[r²SCAN+rVV10] a free-standing (010) film of 6 cation layers cut from antipolar orthorhombic (Pbca) ZrO2, indexed on a 10.1 × 5.3 × 5.1 Å cell, at +1.5% biaxial strain, bare (remark: not checked against measurements): in-plane normal stress of the equally strained bulk along the 5.16 Å lattice vector (positive in tension) = 6.14 GPa, in-plane stress perpendicular to the 5.16 Å cell edge in the bulk crystal at the same strain (tensile positive) = 5.73 GPa, magnitude of the in-plane shear stress along the 5.16 Å cell edge in the bulk crystal at the same strain = 0.00 GPa, surface stress f_xx (x along the 5.16 Å cell edge, tensile > 0) = -2.07 N/m, surface stress σ_s perpendicular to the 5.16 Å cell vector (negative if compressive) = -3.76 N/m, absolute off-diagonal component of the surface stress tensor, with one axis along the 5.16 Å cell edge = 0.01 N/m